Computed values

LAK ΔSCF on r2SCAN geometries run on amorphous GaZnO_x (Ga/Zn = 1/2), O atom (neighbours Ga at 1.95 Å (which has 4 O), Ga at 1.95 Å (4 O), Ga at 1.97 Å (3 O), Zn at 2.20 Å (4 O); 2.59 Å from the defect) at an O vacancy (charge 0; the missing O was bonded to 2 Ga and 2 Zn; nearest metals Ga at 1.6 Å, Ga at 1.7 Å, Zn at 2.6 Å, Zn at 2.8 Å and Zn at 3.3 Å) (remark: not checked against measurements; a learned potential made the glass; includes a lasting rearrangement of the glass) finished: O 1s core-level shift (CLS) from the mean O binding energy in the pristine film = 1.10 eV
HSE06 ΔSCF run on a-HfO₂ on a-SiO₂, O atom (bonded to 1 Si at 1.62 Å and 2 Hf at 2.20 to 2.22 Å; 2.5 Å from the defect's centre; 0.2 Å into the amorphous HfO2 from the interface) at an O vacancy with added F (charge -1; 1.6 Å into the amorphous HfO2 from the interface) in a stack (remark: atoms' shifts narrowly missed their lab check; one small model of the interface; includes a wider rearrangement of the stack; atoms move off their sites) finished: O 1s core-electron binding energy shift (ΔCEBE), zeroed at the interior average of the amorphous HfO₂ film without the defect = 0.29 eV
PBEsol ΔSCF on r2SCAN geometries run on TiN(001)/a-ZrO₂/TiN(001) MIM structure with 5.2 added oxygen atoms per nm², added O atom (bonded to 2 Ti at 1.99 to 2.00 Å and 2 Zr at 2.20 to 2.67 Å; 1.9 Å into the amorphous ZrO2 from the electrode's outer plane) at interstitial O (1.9 Å into the amorphous ZrO2 from the electrode's outer plane) in a stack (remark: atoms' shifts narrowly missed their lab check; one small model of the interface; includes a wider rearrangement of the stack; the shift's zero is unsure by a few tenths of an eV) finished: ΔE_B(O 1s) relative to the mean E_B 3 to 5.5 Å from the metal in amorphous ZrO₂ without the defect = -0.33 eV, initial-state component of the O 1s CLS vs. the mean line in defect-free a-ZrO₂ at 3–5.5 Å from the metal = 0.19 eV, O 1s ΔBE, final-state part (ref. mean line 3–5.5 Å from the metal in defect-free a-ZrO₂) = -0.52 eV
r2SCAN ΔSCF run on amorphous In-Ga-Zn oxide (In:Ga:Zn = 3:1:2), O atom (neighbours Zn at 1.89 Å (which has 4 O), Zn at 1.99 Å (5 O), In at 2.15 Å (5 O), In at 2.39 Å (4 O); 3.57 Å from the defect) at an O vacancy (charge 0; the missing O was bonded to 2 In and 1 Ga; nearest metals In at 1.7 Å, In at 1.9 Å, Ga at 2.3 Å, In at 3.3 Å and In at 3.7 Å) (remark: not checked against measurements; a learned potential made the glass; it may ionize in a larger cell) finished: O 1s core-level shift (CLS) from the mean O binding energy in the pristine film = -0.46 eV
HSE06 ΔSCF on r2SCAN geometries run on amorphous InGaZnO4 of low density (5.53 g/cm³), O atom (neighbours Zn at 2.00 Å (which has 4 O), Zn at 2.15 Å (3 O), In at 2.15 Å (5 O), In at 2.25 Å (5 O); 2.05 Å from the defect) at an O vacancy holding one H (charge -1; as H on metal; the missing O was bonded to 2 In and 1 Zn; nearest metals In at 2.0 Å, In at 2.1 Å, Zn at 2.7 Å, Zn at 3.5 Å and In at 3.6 Å) (remark: not checked against measurements; a learned potential made the glass; it may ionize in a larger cell; metals trap two of the electrons, and in HSE06 such forms are almost never as stable as charge +1; without the cell's charged background, about 0.2 eV higher per unit of positive charge) finished: O 1s core-level shift (CLS) from the mean O binding energy in the pristine film = -1.02 eV
r2SCAN ΔSCF run on a-In–Ga–Zn–O with cation ratio In:Ga:Zn = 1:1:2, O atom (neighbours Ga at 1.88 Å (which has 4 O), Zn at 1.99 Å (5 O), Zn at 2.18 Å (4 O), In at 2.23 Å (6 O); 2.59 Å from the defect) at interstitial H (charge -1; as H on metal; nearest metals Zn at 1.7 Å, In at 2.1 Å, Zn at 2.3 Å, Ga at 2.6 Å and In at 3.2 Å) (remark: not checked against measurements; a learned potential made the glass; usually not the lowest form at this charge; without the cell's charged background, about 0.2 eV higher per unit of positive charge) finished: O 1s core-level shift (CLS) from the mean O binding energy in the pristine film = 0.04 eV
PBEsol ΔSCF on r2SCAN+rVV10 geometries run on HfO₂(-111) (monoclinic, hydroxylated, 2.3 terminal OH nm⁻² + 2.3 bridging OH nm⁻²), O atom (bonded to H and C, and to Hf of the surface; donating an H bond to O) of intact adsorbed EtOH, surface coverage 0.76 nm⁻² (remark: not checked against measurements) finished: core-level O 1s binding-energy shift (relative to O bonded to H and C in gaseous EtOH) = -1.00 eV
HSE06 ΔSCF on r2SCAN+rVV10 geometries run on (101) surface of α-cristobalite SiO₂ with a single-silanol density of 4.9 nm⁻², O atom (in C6H20HfN3O3Sn; bonded to H and Hf; one of 2 alike) of the adsorbed product of the step Hf-O-H* + Sn(NMe2)4 → Hf-O-Sn(NMe2)3* + HNMe2 (earlier: HfCl4 binds at O-H and loses Cl as HCl, then H2O replaces the grafted group's Cl with OH, releasing HCl (three times)), surface coverage 0.61 nm⁻² (remark: not checked against measurements; the product may have lower forms) finished: ΔBE(O 1s) vs. gas-phase H₂O (reference O bonded to 2 H) = -2.52 eV
HSE06 ΔSCF on r2SCAN geometries run on a-In–Ga–Zn–O with cation ratio In:Ga:Zn = 1:3:6, O atom (of a hydroxyl; neighbours Zn at 2.00 Å (which has 4 O), Zn at 2.12 Å (5 O), Zn at 2.19 Å (5 O); H at 0.990 Å; 0.99 Å from the defect) at interstitial H (charge +1; as a hydroxyl; nearest metals Zn at 2.4 Å, Zn at 2.5 Å, Zn at 2.6 Å, Zn at 2.8 Å and Zn at 2.9 Å) (remark: a learned potential made the glass; includes a lasting rearrangement of the glass; without the cell's charged background, about 0.2 eV higher per unit of positive charge) finished: O 1s core-level shift (CLS) from the mean O binding energy in the pristine film = 1.27 eV
HSE06 ΔSCF on r2SCAN geometries run on a-In–Ga–Zn–O with cation ratio In:Ga:Zn = 2:3:1, O atom (neighbours Ga at 1.87 Å (which has 4 O), In at 2.15 Å (5 O), In at 2.18 Å (6 O); 2.6 Å from the defect) at an O vacancy (charge +2; the missing O was bonded to 1 In and 2 Ga; nearest metals Ga at 2.2 Å, In at 2.3 Å, Ga at 2.4 Å, Ga at 3.4 Å and Zn at 3.5 Å) (remark: not checked against measurements; a learned potential made the glass; without the cell's charged background, about 0.2 eV higher per unit of positive charge) finished: O 1s core-level shift (CLS) from the mean O binding energy in the pristine film = 0.04 eV
HSE06 ΔSCF run on HfO₂/SiO₂ (La-doped) on Si(001), O atom (bonded to 2 Hf at 1.91 to 1.97 Å with an angle of 144°; 2.3 Å into the amorphous HfO2 from the SiO2/HfO2 interface nearest the channel's upper face) in a stack (remark: atoms' shifts narrowly missed their lab check; one small model of the interface; includes this model's interface dipole) finished: O 1s photoelectron peak shift in binding energy, zeroed at the mean line within the amorphous SiO₂ film on the channel's upper side = -2.80 eV
PBEsol ΔSCF on r2SCAN geometries run on monoclinic ordered Hf₀.₅Zr₀.₅O₂ [Pc], Hf-site La, polar orthorhombic phase, Hf and Zr in alternate (001) planes, charge -1, atom: O with 2 Zr at 2.11 to 2.24 Å, 1 Hf at 2.15 Å and 1 La at 2.43 Å, 2.4 Å from the defect (remark: such values missed their lab check) finished: O 1s core-level shift relative to the same site in the perfect crystal = -0.46 eV, O 1s XPS chemical shift vs. the mean of all oxygen sites in the defect-free crystal = -0.23 eV
LAK ΔSCF on r2SCAN geometries run on a-In–Ga–Zn–O with cation ratio In:Ga:Zn = 1:2:1, O atom (neighbours Ga at 1.91 Å (which has 4 O), Zn at 1.97 Å (5 O), Zn at 2.05 Å (4 O), Zn at 2.10 Å (4 O)), sample 2, generated by quenching, no defect introduced (remark: not checked against measurements; a learned potential made the glass) finished: O 1s core-level shift (CLS) from the mean O binding energy in the pristine film = 0.29 eV
HSE06 ΔSCF run on SiO2 on Si(110) (model 2), O atom (bonded to 1 Si at 1.53 Å; 0.0 Å from the defect's centre; 3.6 Å into the amorphous SiO2 from the interface) at an O dangling bond (backed by one Si) (charge -1; 3.6 Å into the amorphous SiO2 from the interface) in a stack (remark: atoms' shifts narrowly missed their lab check; one small model of the interface) finished: O 1s chemical shift relative to the same atom in the absence of the defect = -5.15 eV
LAK ΔSCF on r2SCAN geometries run on amorphous HfO₂ sandwiched between Ti₃AlC(001) electrodes, O atom (bonded to 2 Hf at 2.00 to 2.03 Å and 1 Ti at 2.00 Å; 2.8 Å from the defect's centre; 2.0 Å into the amorphous HfO2 from the electrode's outer plane) at an O vacancy (1.8 Å into the amorphous HfO2 from the electrode's outer plane) in a stack (remark: atoms' shifts narrowly missed their lab check; one small model of the interface; the stack's own moments are left out) finished: O 1s chemical shift relative to the same atom in the absence of the defect = -0.03 eV
HSE06 ΔSCF on r2SCAN geometries run on a-In–Ga–Zn–O with cation ratio In:Ga:Zn = 1:3:2, O atom (neighbours Ga at 1.82 Å (which has 4 O), Ga at 1.91 Å (6 O), Zn at 2.00 Å (5 O)), sample 1, generated by quenching, no defect introduced (remark: not checked against measurements; a learned potential made the glass) finished: O 1s core-level shift (CLS) from the mean O binding energy in the pristine film = -0.20 eV
PBEsol ΔSCF on HSE06 geometries run on simulation model 2 of a non-crystalline SiO₂ layer over non-crystalline InGaZnO₄, O atom (bonded to 1 Ga at 1.89 Å, 2 Zn at 1.91 to 2.20 Å and 1 In at 2.09 Å; 2.9 Å into the amorphous InGaZnO4 from the interface) in a stack (remark: atoms' shifts narrowly missed their lab check; one small model of the interface) finished: O 1s binding energy shift relative to the average inside the amorphous InGaZnO₄ = 0.04 eV, initial-state O 1s CLS (vs. a-InGaZnO₄ interior average) = -0.02 eV, final-state term of ΔE_B(O 1s) relative to the mean line inside the a-InGaZnO₄ = 0.06 eV
r2SCAN ΔSCF run on amorphous In-Zn oxide (In:Zn = 2:1), O atom (neighbours In at 2.07 Å (which has 5 O), In at 2.12 Å (6 O), In at 2.14 Å (5 O), In at 2.45 Å (5 O); 2.38 Å from the defect) at an O vacancy holding one H (charge +1; as H on metal; the missing O was bonded to 3 In and 1 Zn; nearest metals Zn at 1.8 Å, In at 2.1 Å, In at 2.3 Å, In at 2.6 Å and In at 3.4 Å) (remark: not checked against measurements; a learned potential made the glass; without the cell's charged background, about 0.2 eV higher per unit of positive charge) finished: O 1s core-level shift (CLS) from the mean O binding energy in the pristine film = 0.00 eV
r2SCAN ΔSCF on HSE06 geometries run on (001)Si/Si₄O₅N₂ structure, O atom (bonded to 2 Si at 1.62 to 1.65 Å with an angle of 166°; 3.3 Å from the defect's centre; 0.6 Å into the amorphous Si4O5N2 from the interface) at a Si dangling bond (backed by three Si, a centre of the Pb family) with added F (charge 0; 0.9 Å into the Si from the interface) in a stack (remark: atoms' shifts narrowly missed their lab check; one small model of the interface) finished: O 1s chemical shift relative to the same atom in the absence of the defect = -0.06 eV
LAK ΔSCF on r2SCAN geometries run on Ga₂O₃ (amorphous), O atom (of a hydroxyl; neighbours Ga at 1.89 Å (which has 5 O), Ga at 1.96 Å (5 O); H at 0.980 Å; 0.98 Å from the defect) at interstitial H (charge -1; as a hydroxyl; nearest metals Ga at 2.4 Å, Ga at 2.4 Å, Ga at 2.5 Å, Ga at 2.8 Å and Ga at 3.2 Å) (remark: a learned potential made the glass; metals trap two of the electrons, and in HSE06 such forms are almost never as stable as charge +1; includes a lasting rearrangement of the glass; without the cell's charged background, about 0.2 eV higher per unit of positive charge) finished: O 1s core-level shift (CLS) from the mean O binding energy in the pristine film = 0.94 eV
PBEsol ΔSCF on r2SCAN+rVV10 geometries run on bare, unpassivated (001) surface of the C54 polymorph of TiSi₂, O atom (bonded to 2 H, and to Ti of the surface) of intact adsorbed H2O, surface coverage 0.64 nm⁻² (remark: not checked against measurements; the thin slab distorts; the surface is metastable, as it has a lower form) finished: XPS chemical shift of O 1s vs. O bonded to 2 H in H₂O(g) (adsorbate-free surface work function added) = -1.90 eV
LAK ΔSCF on r2SCAN geometries run on a-In–Ga–Zn–O with cation ratio In:Ga:Zn = 2:1:1, O atom (of those within 4 Å) whose 1s level changes most at an O vacancy holding two H (charge 0) (remark: not checked against measurements; a learned potential made the glass; some sites include a lasting rearrangement of the glass) finished: O 1s ⟨ΔE_b⟩ over 6 sites (zero at the mean O binding energy of the film without defects) = 0.07 eV, O 1s binding energy minus its mean over O atoms in the defect-free film, lowest of 6 sites = -0.54 eV, O 1s core-level binding energy shift relative to the O average in the defect-free film (maximum over 6 sites) = 0.63 eV, 1σ spread of the O 1s core-level binding-energy shift over 6 sites = 0.41 eV
r2SCAN ΔSCF run on monoclinic ZrO2 [P21/c], Ba on Zr's site, charge -2, atom: O with 2 Zr at 1.94 to 2.07 Å and 1 Ba at 2.42 Å, 2.4 Å from the defect (remark: such values missed their lab check; HSE06 may give another structure) finished: O 1s core-level shift relative to the same site in the perfect crystal = -0.90 eV, O 1s XPS chemical shift vs. the mean of all oxygen sites in the defect-free crystal = -1.12 eV, O 1s initial-state CLS vs. the equivalent site in defect-free bulk = -0.89 eV, final-state contribution to the O 1s core-level shift relative to the same site in the perfect crystal = -0.01 eV
PBEsol ΔSCF on r2SCAN+rVV10 geometries run on Ir(111), with a quarter layer of O in fcc hollows (2×2), O atom (bonded to H and C; donating an H bond to O) of intact adsorbed acetic acid, coverage 0.98 per nm² (remark: not checked against measurements; at best metastable, as a reacted form is lower) finished: oxygen 1s binding energy plus the work function of the adsorbate-free surface, relative to the 1s binding energy of oxygen bonded to hydrogen and carbon in AcOH vapor = -1.27 eV
PBEsol ΔSCF on r2SCAN+rVV10 geometries run on pristine cobalt (0001) substrate, O atom (bonded to C, and to Co of the surface; one of 3 alike) of intact adsorbed Mo(CO)6, surface coverage 1.19 nm⁻² (remark: not checked against measurements; at best metastable, as a reacted form is lower) finished: O 1s binding energy plus the adsorbate-free surface's work function, minus the 1s binding energy of O bonded to C in gaseous hexacarbonylmolybdenum = -3.77 eV
PBEsol ΔSCF on r2SCAN+rVV10 geometries run on hydroxylated α-Al2O3(0001), with 15.3 bridging OH per nm², O atom (in a molecule with no bond to the surface; bonded to C; accepting 2 H bonds from O) of intact adsorbed acetic acid, coverage 0.73 per nm² (remark: not checked against measurements) finished: O 1s binding energy shift relative to O bonded to C in gas-phase AcOH = -1.57 eV
r2SCAN ΔSCF on r2SCAN+rVV10 geometries run on Si(100)-(2×1):H with H–Si–Si–H dimers, O atom (in C7H7O; bonded to C, and to Si of the surface) of reacted benzaldehyde (turned into C7H7O (with H from the slab, on Si)), surface coverage 0.85 nm⁻² (remark: not checked against measurements; other products may be lower) finished: core-level O 1s binding-energy shift (relative to O bonded to C in gaseous benzaldehyde) = -1.10 eV, initial-state part of the O 1s shift (relative to O bonded to C in gaseous benzaldehyde) = 0.51 eV, final-state (screening) part of the O 1s shift (relative to O bonded to C in gaseous benzaldehyde) = -1.61 eV
r2SCAN ΔSCF run on W(001)/orthorhombic Hf₀.₅Zr₀.₅O₂/W(001) stack, O atom (bonded to 2 Zr at 2.10 to 2.13 Å and 2 Hf at 2.15 to 2.35 Å; 4.4 Å into the orthorhombic Hf0.5Zr0.5O2 from the electrode's outer plane that the polarization points away from) in a stack (remark: atoms' shifts narrowly missed their lab check; one small model of the interface; the shift's zero is unsure by a few tenths of an eV) finished: ΔBE(O 1s) vs. the o-Hf₀.₅Zr₀.₅O₂ mean at 3–5.5 Å from the metal = 0.54 eV
r2SCAN ΔSCF on r2SCAN+rVV10 geometries run on uncovered (111) face of CoSi₂ with a terminal silicon–cobalt–silicon trilayer, O atom (bonded to C, and to Si of the surface) of intact adsorbed acetic acid, surface coverage 0.91 nm⁻² (remark: not checked against measurements; at best metastable, as a reacted form is lower) finished: chemical shift of the oxygen 1s binding energy relative to oxygen bonded to carbon in AcOH vapour, corrected by adding the work function of the adsorbate-free surface = 0.23 eV, initial-state contribution to the O 1s core-level shift relative to O bonded to C in gas-phase AcOH, with the work function of the adsorbate-free surface added = 3.35 eV, final-state relaxation contribution to the O 1s chemical shift from oxygen bonded to carbon in the free AcOH molecule, vacuum-referenced by adding the adsorbate-free surface's work function = -3.12 eV
LAK ΔSCF on r2SCAN geometries run on a-In–Ga–Zn–O with cation ratio In:Ga:Zn = 3:1:1, O atom (neighbours Ga at 1.87 Å (which has 4 O), Zn at 1.92 Å (4 O), In at 2.10 Å (5 O), Zn at 2.31 Å (4 O)), sample 3, generated by quenching, no defect introduced (remark: not checked against measurements; a learned potential made the glass) finished: O 1s core-level shift (CLS) from the mean O binding energy in the pristine film = 0.65 eV
r2SCAN ΔSCF on HSE06 geometries run on a-ZrO₂ on a-Al₂O₃, O atom (bonded to 1 Al at 1.81 Å and 2 Zr at 2.12 to 2.14 Å; 0.1 Å into the amorphous Al2O3 from the interface) in a stack (remark: atoms' shifts narrowly missed their lab check; one small model of the interface; includes this model's interface dipole) finished: O 1s binding energy shift relative to the average inside the amorphous ZrO₂ = 0.18 eV
r2SCAN ΔSCF on HSE06 geometries run on a-HfO₂ on a-InGa₃Zn₂O₈, O atom (bonded to 2 Ga at 1.79 to 2.01 Å and 1 In at 2.14 Å; 3.7 Å from the defect's centre; 2.4 Å into the amorphous InGa3Zn2O8 from the interface) at an O vacancy (charge 0; 4.1 Å into the amorphous InGa3Zn2O8 from the interface) in a stack (remark: atoms' shifts narrowly missed their lab check; one small model of the interface; includes a wider rearrangement of the stack) finished: O 1s core-electron binding energy shift (ΔCEBE), zeroed at the interior average of the amorphous InGa₃Zn₂O₈ film without the defect = -0.87 eV